According to transition-state theory on r2SCAN+rVV10 (no better than guessing on published processes), the initial uptake of HfCl4 after the inhibitor (dimethylamino)trimethylsilane (100 Pa; a layer with a one-molecule gap in each cell wherever it stays) on bare Pt(111) versus amorphous SiO2 with 4.1 OH per nm² (precursor at 10 Pa) (remark: this method missed its lab check on sticking probabilities; first steps on ideal surfaces, not a film's selectivity; one patch of a glass that a learned potential made; the slab has a lower form; this approach missed its lab check on selectivity; uptake on Pt(111) may be too high; uptake on SiO2 may be too high) has a log10 of the Pt(111)/SiO2 uptake rate ratio at 150 °C of 1.5 and a log10 of the Pt(111)/SiO2 uptake rate ratio at 250 °C of 2.0.